{"compound": "OH-terminated amorphous SiO2 (4.1 OH nm⁻²)", "system": "band of the symmetric C-H stretch of CH3 bonded to C (one mode per cell) at the reacting site before the step O-H* + O-Ru(EtCp)* → (O)2Ru* + EtCpH (earlier: Ru(EtCp)(dmpd) binds at O-H and loses dmpd as Hdmpd; dmpd = 2,4-dimethylpentadienyl), lateral cell size 1.5 nm²", "method": "PBEsol", "remark": "not checked against measurements; one small patch, and a learned potential made the glass", "IR intensity per cell with the field normal to the surface [km/mol]": 6.7}